Computed values

At the r2SCAN level, tetragonal Ni-Ir compound NiIr14 [No. 136] shows a net magnetization of 0.0 μB/atom. At the vdW-DF3-opt2 level, monoclinic Bi2AsS2 [No. 12] shows a net magnetization of 0.0 μB/atom. At the r²SCAN+rVV10 level, Cd24Be7SnSe32 [P-43m] shows a net magnetization of 0.0 μB/atom. At the r2SCAN level, monoclinic holmium cobalt germanide Ho3Co2Ge4 [No. 12] (remark: 4f moments left out) shows a net magnetization of 0.0 μB/atom.